Computed values

amorphous Si0.38Al0.26B0.21Ca0.15O1.615
functional: r²SCAN
remark: a learned potential made the glass
static dielectric constant: 5.95

amorphous HfScOxNy (Hf:Sc = 53:47, O:N = 87:13)
functional: r²SCAN
remark: a learned potential made the glass
static dielectric constant: 20.3

amorphous Ge25S67Se8
functional: r²SCAN
remark: a learned potential made the glass
static dielectric constant: 5.62

amorphous Si0.67Ca0.28Al0.05O1.695
functional: r²SCAN
remark: a learned potential made the glass
static dielectric constant: 6.44

amorphous Zr79Y21 oxide
functional: r²SCAN
remark: a learned potential made the glass
static dielectric constant: 23.8

amorphous Zn0.64Ga0.14Si0.14Sn0.08O1.29
functional: r²SCAN
remark: a learned potential made the glass
static dielectric constant: 11.1

amorphous Si59B24Mg9Al8 oxide
functional: r²SCAN
remark: a learned potential made the glass
static dielectric constant: 4.45

amorphous Si61Al34Ca5 oxynitride with 31% N
functional: r²SCAN
remark: a learned potential made the glass
static dielectric constant: 7.33